HSE06 run on wurtzite aluminum nitride [P63mc], Zn_Al defect, charge +1, spin 1, about Cs symmetry finished: net spin on all the Al atoms = 0.00 electrons, net spin on all the N atoms = 1.90 electrons, net spin on all the Zn atoms = 0.10 electrons
DD-PBE0 on HSE06 geometries run on alpha-alumina, Ca_Al-Cu_i, charge -1, spin 1/2, about C3 symmetry (remark: this charge is never the stable one) finished: net spin on all the Al atoms = 0.34 electrons, net spin on all the Ca atoms = 0.00 electrons, net spin on all the Cu atoms = 0.23 electrons, net spin on all the O atoms = 0.44 electrons